First-principles data

r²SCAN+rVV10 gives a single aluminum adatom on platinum (111) subjected to 1.5% in-plane biaxial compression (remark: the program warned about an electronic state) a nearest Pt neighbor distance in the transition-state geometry of the most favorable hop of 2.34 angstrom, a perpendicular height at the transition state for the most favourable hop, referenced to the clean surface's highest atom of 1.84 angstrom, a Bader partial charge at the lowest-barrier hop's transition state of 1.43 e and an abs(m_s) of the adatom from Hirshfeld partitioning, saddle point of the lowest-barrier hop of 0.00 μ_B.